A 2D form of AlB$_3$N$_4$ was studied in DFT (PBE), where its electron affinity equals 1.5 eV.

Within HSE06@PBE, a (010) film of GaAl2P3 (about 12 Å thick ({110} on the underlying cubic axes), with N for the outermost P) is found to have an electron affinity of 3.7 eV.